First-principles data

| Compound | Case | Theory | Result |
|---|---|---|---|
| transition state of the gas-phase silylation Pt(MeCp)(CH3)3 + Si2H6 → Pt(MeCp)(SiH3)(CH3)2 + SiH3CH3 | singlet PES | ωB97X-D3(BJ) | magnitude of the imaginary frequency 282 cm-1; Pt-Si distance (additional bond between the two reactants) 2.24 Å; Pt-Si Mayer bond order (additional bond between the two reactants) 0.72; Pt-H distance (additional bond between the two reactants) 1.91 Å; Pt-H Mayer bond order (additional bond between the two reactants) 0.26; total Hirshfeld charge on the first reactant's atoms -0.01 e |
| transition state of the gas-phase reaction Si(CH3)3(N(CH3)2) + SiH(NH2)3 → SiH(CH3)3 + Si(NH2)3(N(CH3)2) | singlet path; second reactant: a molecular model of a hydride on nitride; surface modeled: silicon nitride | ωB97X-D3(BJ) | magnitude of the imaginary frequency 163 cm-1; total Hirshfeld charge on the first reactant's atoms 0.00 e |
| the transition state of the gas-phase protolysis In(CH3)3 + HCOOH → In(HCOO)(CH3)2 + CH4 | singlet path | ωB97X-D3(BJ) | magnitude of the imaginary frequency 1105 cm-1; total Hirshfeld charge on the first reactant's atoms 0.08 e |
| TS of SiCl3(CH2CH2CH3) + Si(OH)(CH3)(OSiH3)2 → Si(CH3)(OSiH3)2(OSiCl2(CH2CH2CH3)) + HCl (gas phase) | singlet path; second reactant: a molecular model of a silanol beside a methyl; surface modeled: a low-k organosilicate | ωB97X-D3(BJ) | magnitude of the imaginary frequency 161 cm-1; total Hirshfeld charge on the first reactant's atoms -0.14 e |